{"compound": "the reaction CH3NHCH* → CH3NHC* + H* on Ru(10-11)", "method": "rev-vdW-DF2", "TS C···H distance (bond cleavage) [Å]": 1.50, "magnitude of the imaginary vibrational wavenumber at the saddle point, slab kept rigid [cm-1]": 722, "net Bader charge of the adsorbate at the transition state [e]": -0.31, "change in forward activation energy on including zero-point energy [eV]": -0.14}
{"compound": "dissociation of adsorbed CH₃C(CH₃)N into adsorbed CH₃C(CH₂)N and H on Mo(110)", "method": "rev-vdW-DF2", "TS C···H distance (bond cleavage) [Å]": 1.44, "magnitude of the imaginary vibrational wavenumber at the saddle point, slab kept rigid [cm-1]": 849, "net Bader charge of the adsorbate at the transition state [e]": -1.11, "change in forward activation energy on including zero-point energy [eV]": -0.13}
{"compound": "dissociation of adsorbed HCN into adsorbed CN and H on Rh(211)", "method": "rev-vdW-DF2", "TS C···H distance (bond cleavage) [Å]": 1.49, "magnitude of the imaginary vibrational wavenumber at the saddle point, slab kept rigid [cm-1]": 719, "net Bader charge of the adsorbate at the transition state [e]": -0.68, "change in forward activation energy on including zero-point energy [eV]": -0.15}
{"compound": "the reaction CoCp(CO)2* → Co(cyclo[CCHCHCHCH])(CO)2* + H* on Co(0001)", "method": "rev-vdW-DF2", "remark": "a lower path, on which other bonds change too, may exist", "TS C···H distance (bond cleavage) [Å]": 1.59, "magnitude of the imaginary vibrational wavenumber at the saddle point, slab kept rigid [cm-1]": 953, "net Bader charge of the adsorbate at the transition state [e]": -1.19, "change in forward activation energy on including zero-point energy [eV]": -0.20}
{"compound": "*C₂H₂ + *O → *CHC + *OH on Ir(211)", "method": "rev-vdW-DF2", "TS C···H distance (bond cleavage) [Å]": 1.60, "TS H···O distance (bond formation) [Å]": 1.08, "magnitude of the imaginary vibrational wavenumber at the saddle point, slab kept rigid [cm-1]": 420, "net Bader charge of the adsorbate at the transition state [e]": -0.92, "change in forward activation energy on including zero-point energy [eV]": -0.13}